* product complex for the gas-phase silylation reaction RhCl3 + SiHCl3 → Rh(SiCl3)Cl2 + HCl, multiplicity: singlet: PW6B95-D3(BJ)//ωB97X-D3(BJ) (remark: not checked against measurements; a ground state's spin is unsure) relative enthalpy at 298 K (vs. separated reactants) -151.7 kJ/mol
* intermediate of the gas-phase ligand exchange ScCp2Cl + Zn(C2H5)2 → Sc(C2H5)Cp2 + Zn(C2H5)Cl, singlet state, off-pathway, with both old and new bonds present: ωB97M-V//ωB97X-D3(BJ) (remark: not checked against measurements) relative enthalpy at 298 K (vs. separated reactants) -74.8 kJ/mol
* the reactant complex of the gas-phase protolysis In(CH3O)F2 + CH3OH → In(CH3O)2F + HF, singlet: r2SCAN-D4//ωB97X-D3(BJ) (remark: not checked against measurements) relative enthalpy at 298 K (vs. separated reactants) -96.7 kJ/mol
* pre-reaction complex of the gas-phase protolysis WBr5 + CH3SH → W(CH3S)Br4 + HBr, doublet state: r2SCAN-D4//ωB97X-D3(BJ) (remark: not checked against measurements; strong spin-orbit coupling is left out) relative enthalpy at 298 K (vs. separated reactants) -67.7 kJ/mol
* pre-reaction complex of the gas-phase protolysis Sn(CH3)3F + HF → Sn(CH3)2F2 + CH4, multiplicity: singlet: PBE0-D3(BJ)//ωB97X-D3(BJ) (remark: not checked against measurements) relative enthalpy at 298 K (vs. separated reactants) -43.0 kJ/mol
* an intermediate of the gas-phase silylation Ir(hfac)(CO)2 + SiH4 → Ir(SiH3)(CO)2 + Hhfac, singlet, whose only reacting bonds are the old Ir-O and the new Ir-Si; Hhfac: hexafluoroacetylacetone (enol), hfac: hexafluoroacetylacetonate: PBE0-D3(BJ)//ωB97X-D3(BJ) (remark: not checked against measurements) relative enthalpy at 298 K (vs. separated reactants) -37.2 kJ/mol
* the reactant complex of the gas-phase abstraction Hf(N(CH3)2)3Cp + CH3 → Hf(CH3NCH2)(N(CH3)2)2Cp + CH4, doublet: ωB97M-V//ωB97X-D3(BJ) (remark: not checked against measurements) relative enthalpy at 298 K (vs. separated reactants) -9.8 kJ/mol
* reactant complex of the gas-phase oxidative addition Ru(cod)(CO)2 + SiH2Cl2 → Ru(SiH2Cl)(cod)Cl(CO)2, singlet; cod: 1,5-cyclooctadiene: r2SCAN-D4//ωB97X-D3(BJ) (remark: not checked against measurements) relative enthalpy at 298 K (vs. separated reactants) -21.5 kJ/mol
* reactant complex of the gas-phase abstraction Ni(dmap)2 + CH3 → Ni(CH3N(CH2)CH2CH(CH3)O)(dmap) + CH4, doublet; dmap: 1-dimethylamino-2-propoxide: r2SCAN-D4//ωB97X-D3(BJ) (remark: not checked against measurements) relative enthalpy at 298 K (vs. separated reactants) -9.6 kJ/mol
* product complex of the gas-phase abstraction Ni(tmeda)Cl2 + Cl → Ni(CH3N(CH3)CH2CHN(CH3)CH3)Cl2 + HCl, doublet; tmeda: tetramethylethylenediamine: ωB97M-V//ωB97X-D3(BJ) (remark: not checked against measurements; spin-contaminated) relative enthalpy at 298 K (vs. separated reactants) -90.8 kJ/mol
* reactant complex of the gas-phase abstraction Cu(Me-amd) + CH3 → Cu(CH3NC(CH3)NCH2) + CH4, doublet; Me-amd: N,N'-dimethylacetamidinate: PW6B95-D3(BJ)//ωB97X-D3(BJ) (remark: not checked against measurements) relative enthalpy at 298 K (vs. separated reactants) -162.0 kJ/mol
* reactant complex of the gas-phase oxidative addition Rh(C2H4)(acac) + N2H4 → Rh(C2H4)(acac)(NH2)2, singlet; acac: acetylacetonate: r2SCAN-D4//ωB97X-D3(BJ) (remark: not checked against measurements) relative enthalpy at 298 K (vs. separated reactants) -169.4 kJ/mol
* the reactant complex of the gas-phase abstraction Al(CH3)2Cl + GeH3 → Al(CH3)2 + GeH3Cl, doublet: PW6B95-D3(BJ)//ωB97X-D3(BJ) (remark: not checked against measurements) relative enthalpy at 298 K (vs. separated reactants) -33.7 kJ/mol
* entrance-channel complex of the gas-phase SiH2ClCH3 + BH3 → SiH3Cl + BH2CH3 exchange reaction, multiplicity: singlet: ωB97M-V//ωB97X-D3(BJ) (remark: not checked against measurements) relative enthalpy at 298 K (vs. separated reactants) -56.2 kJ/mol
* the reactant complex of the gas-phase silylation Cu(acac)2 + SiH2Cl2 → Cu(SiHCl2)(acac) + Hacac, doublet; Hacac: acetylacetone (enol), acac: acetylacetonate: r2SCAN-D4//ωB97X-D3(BJ) (remark: not checked against measurements) relative enthalpy at 298 K (vs. separated reactants) -23.7 kJ/mol
* entrance-channel complex of the gas-phase WO2(CH3)Cl + Al(CH3)3 → WO2(CH3)2 + Al(CH3)2Cl exchange reaction, multiplicity: singlet: PW6B95-D3(BJ)//ωB97X-D3(BJ) (remark: not checked against measurements) relative enthalpy at 298 K (vs. separated reactants) -77.0 kJ/mol
* reactant complex of the gas-phase protolysis Ti(N(CH3)2)2Cl2 + N2H4 → Ti(N(CH3)2)2(NH2NH)Cl + HCl, multiplicity: singlet: r2SCAN-D4//ωB97X-D3(BJ) (remark: not checked against measurements) relative enthalpy at 298 K (vs. separated reactants) -61.1 kJ/mol
* reactant complex of the gas-phase ligand exchange WH2Cp2 + AlI3 → WHCp2I + AlHI2, multiplicity: singlet: r2SCAN-D4//ωB97X-D3(BJ) (remark: not checked against measurements) relative enthalpy at 298 K (vs. separated reactants) -125.1 kJ/mol
* reactant complex of the gas-phase insertion Ti(CH3)2Cp2 + SiH2 → Ti(SiH2CH3)(CH3)Cp2, multiplicity: singlet: r2SCAN-D4//ωB97X-D3(BJ) (remark: not checked against measurements) relative enthalpy at 298 K (vs. separated reactants) -73.2 kJ/mol
* product adduct in the gas-phase ligand-exchange reaction of MoCl5 with In(CH3)3 to give Mo(CH3)Cl4 and In(CH3)2Cl, doublet state: r2SCAN-D4//ωB97X-D3(BJ) (remark: not checked against measurements) relative enthalpy at 298 K (vs. separated reactants) -147.0 kJ/mol
* product adduct in the gas-phase ligand-exchange reaction of Ti(CH3)2Br2 with Al(CH3)3 to give Ti(CH3)3Br and Al(CH3)2Br, multiplicity: singlet: PW6B95-D3(BJ)//ωB97X-D3(BJ) (remark: not checked against measurements) relative enthalpy at 298 K (vs. separated reactants) -52.3 kJ/mol